DFT results

rhombohedral double perovskite Ba₂BiTaO₆ by r²SCAN -> shortest Ta–O bond length 2.00 angstrom, shortest Bi–O bond length 2.34 angstrom, shortest Ba–O bond length 2.73 angstrom
wurtzite-stannite Cu₂HgGeS₄ by HSE06+SOC -> 900 K thermoelectric power (TEP) without doping -479 uV/K